Crystal  Space group  Case  Method  Result
Sc4FeCu3  Pmmm  -  DFT (PBEsol)  density ρ 5.520 g cm⁻³; average nearest-neighbor distance 2.701 Å; a-axis length 3.168 Å; cell length b 4.521 Å; lattice parameter c 8.954 Å; average first-shell bond length around the Sc site 2.898 Å
Ni$_3$VTi$_2$  R$\bar{3}$m, rhombohedral  +2% uniaxial strain along [1-100]  DFT (r2SCAN)  a-axis length 4.892 Å; lattice parameter c 11.43 Å; density ρ 6.866 g cm⁻³; average nearest-neighbor distance 2.481 Å; shortest center-to-vertex distance in the Ni coordination polyhedron 2.365 Å; maximum first-shell bond length around nickel 2.446 Å